Simulation summary

Q: What does HSE03 give for BaPbI (space group R3̄m)?
A: The computed bandgap energy is 0.00 eV.

Q: What does r²SCAN give for Y₃Pd₂Al (110) (space group P4/mmm) (9.8 Å film)?
A: The avg. NN distance r_NN is 2.908 angstrom, the vertical distance between the film's topmost and bottommost nuclei is 7.590 angstrom and the minimum interatomic distance is 2.802 angstrom.

Q: What does PBEsol give for CsZnInCl₆ (space group P312)?
A: The elastic stiffness coefficient c33 is 21.98 GPa, the elastic stiffness coefficient c44 is 6.46 GPa, the polycrystalline Poisson's ratio ν (Hill average) is 0.325, the longitudinal wave velocity of the polycrystalline aggregate is 3.014 km s⁻¹, the S-wave velocity of the polycrystalline material is 1.534 km s⁻¹ and the Debye temperature from elastic constants is 162.8 K.

Q: What does HSE06 give for a (001) film of BaIr4In6 (about 10 Å thick (on the ordered crystal's own axes)) (remark: doubtful: this k-mesh is coarse for a metal)?
A: The work function is 3.93 eV.

Task: estimate the r²SCAN result for the point defect Ta(Hf) in Hf₃Ti₃GeSi₂ (space group P31m) (1 in 9).
Answer: a-axis lattice constant 6.995 angstrom, unit-cell edge length c 3.632 angstrom, average bond length at the dopant site (11 nearest neighbors) 2.918 angstrom and lattice volume change on a per-atom basis -1.073 %

Q: What does rVV10 give for an atomically thin sheet of FeNiTe (space group P3̄m1) (1 layer)?
A: The cleaving energy is 0.52 J/m².

Q: What does HSE06 give for the point defect B(Si) (site 1 of 2) in two-layer pseudowollastonite (calcium metasilicate) (1 in 6)?
A: The computed widest DOS gap near the Fermi level E_F is 3.854 eV, the computed electronic gap between occupied and empty levels is 2.620 eV, the net magnetic moment of the simulation cell (spin only) is 1 μB and the largest single-site spin moment (m_max) is 0.372 μB.

Task: estimate the r²SCAN result for zinc-blende cadmium selenide (space group F4̄3m).
Answer: computed bandgap energy 1.02 eV
In experiments on it, the band gap is 1.7 eV (zincblende, 300 K).